DFT results

compound & space group & theory & distance to the next valence band [eV] \\
\hline
CsThS2F & P21/m & r2SCAN+rVV10 & 0.03 \\
Li6Zn3(BO3)4 & P-1 & DFT (r2SCAN) & 0.01 \\
Ba5Ti2N6 & P-1 & DFT (r2SCAN) & 0.00 \\
LaCs$_{3}$I$_{6}$ & P4$_{2}$/m & r2SCAN+rVV10 & 0.00 \\
SnCs$_{4}$Ge$_{3}$Br$_{12}$ & Im$\bar{3}$m & r2SCAN+rVV10 & 1.95 \\
PdTl$_{2}$F$_{4}$ & C2/m & DFT (r2SCAN) & 0.38 \\
CeAc2UO8 & P2/m & DFT (r2SCAN) & 0.08 \\
Na$_{3}$LiC$_{2}$O$_{6}$ & C2/m & DFT (r2SCAN) & 0.09 \\
P$_{2}$TeS$_{6}$ & R3 & r2SCAN+rVV10 & 0.77 \\
RbSbCl6 & C2/c & r2SCAN+rVV10 & 0.00 \\
PNF$_{2}$ & Cmc2$_{1}$ & r2SCAN+rVV10 & 0.00 \\
ordered Hg$_{0.25}$Zn$_{0.75}$Te & Pmn2$_{1}$ & r2SCAN+rVV10 & 0.00 \\
C$_{20}$H$_{15}$Br$_{2}$NO & P$\bar{1}$ & r2SCAN+rVV10 & 0.02 \\
Ba2ZrSe4 & I4/mmm & r2SCAN+rVV10 & 0.08 \\
C$_{34}$H$_{20}$F$_{4}$O$_{2}$ & P$\bar{1}$ & r2SCAN+rVV10 & 1.85 \\
Ac$_{2}$TlNaTe$_{4}$ & P2/m & r2SCAN+rVV10 & 0.70 \\